DFT results

PtS<sub>2</sub>Se<sub>2</sub>Sn in #10, neutral missing Sn atom (VSn), 24-atom cell, chemical potentials of the pure elements; PBE+D3(BJ); formation energy: 4.0 eV
HfMoN<sub>2</sub> in #187, neutral missing Hf atom (VHf), 32-atom cell, chemical potentials of the pure elements; PET-MAD-S 1.6 (machine-learned potential); formation energy: 2.2 eV
Hf4WC5 in R-3m, neutral Hf vacancy (site 2 of 2), 30-atom cell, from the pure elements; SevenNet-l3i5 (machine-learned potential); formation energy: 7.9 eV
Al<sub>3</sub>Rh in #221, neutral Al-on-Rh antisite (AlRh), Rh-rich limit, 32-atom supercell; PET-OMat-S (machine-learned potential); formation energy: 3.2 eV
Ba<sub>3</sub>O<sub>9</sub>Ti<sub>2</sub>Zr in #38, neutral missing Ba atom (VBa) (site 1 of 2), 30-atom cell, chemical potentials of the pure elements; PET-OMat-S (machine-learned potential); formation energy: 8.3 eV
Cd2HgS3 in P3m1, neutral S vacancy (site 4 of 6), 36-atom cell, from the pure elements; PET-OMat-S (machine-learned potential); formation energy: 1.9 eV
AlNi<sub>2</sub>Ti in #225, neutral Al-on-Ni antisite (AlNi), 32-atom cell, chemical potentials of the pure elements; PW91 (remark: doubtful: it includes the strain energy of another functional's geometry); formation energy: 1.1 eV
TaNbN2 in P-3m1, neutral Nb vacancy, 32-atom cell, from the pure elements; DFT-PBEsol; formation energy: 2.3 eV